Calculated properties

hydroxylated β-Ga2O3(010), with 5.8 terminal OH and 5.8 bridging OH per nm², surface Ga atom (bonded to 5 O; 1.6 Å below the adsorbate-free surface's top heavy atom) beside the adsorbed product of the step O-H* + Si2Cl6 → O-Si(SiCl3)Cl2* + HCl (SiCl3 = trichlorosilyl), coverage 0.73 per nm² by r²SCAN+rVV10 (remark: the product may have lower forms) → shortest bond length Ga-O 1.84 Å, longest bond length Ga-O 2.10 Å